Computed values

DFT-r2SCAN predicts that Ti2NiRh2CuAl2 [P-4m2, #115] has a field gradient Vzz (Al) of 0.18 ×10²¹ V/m², a field gradient's asymmetry (Al) of 0.96, a quadrupole coupling size (Al) of 0.636 MHz and a highest NQR line (Al) of 0.169 MHz.
DFT-r2SCAN predicts that Ni4IrPt3 [C2/m, #12] has a shear modulus of 106 GPa, a Young's modulus of 278 GPa, a Poisson ratio of 0.31, a density of 16.2 g/cm³, a hydrostatic bulk modulus of 242 GPa and a universal anisotropy index of 0.52.
r²SCAN+rVV10 gives K2CuIBr6 [I4/mmm] a volume of 34 Å³ per atom.
r²SCAN+U predicts that V2OF4 [C2/c, #15] has a shear modulus of 43.9 GPa, a Young's modulus of 113 GPa, a Poisson ratio of 0.28, a density of 3.93 g/cm³, a hydrostatic bulk modulus of 80.5 GPa and a universal anisotropy index of 1.7.